Calculated properties

Formula & Symmetry & Method & c$_{44}$ [GPa] & Poisson's ratio from the Hill-averaged bulk and shear moduli & Longitudinal sound speed in the polycrystalline material [km/s] & Transverse elastic wave velocity in the polycrystal [km/s] & θ$_{D}$ from elastic constants [K] \\
\hline
Ca2Hg2SiGe & P-6m2 & PET-OMAD-S (machine-learned potential) & 28.07 & 0.242 & 3.646 & 2.127 & 247.3 \\